formula & space group & theory & remark & site magnetic moment (max.) [μB] & spontaneous magnetization [T] & unsigned degree of spin polarisation at E$_{F}$ [%] & E(lowest non-FM order) − E(FM) [meV per magnetic atom] \\
\hline
CrNb15O13 & P4/mmm & DFT-r2SCAN & the magnetic order is undecided & 1.24 & 0.03 & 15 & 2 \\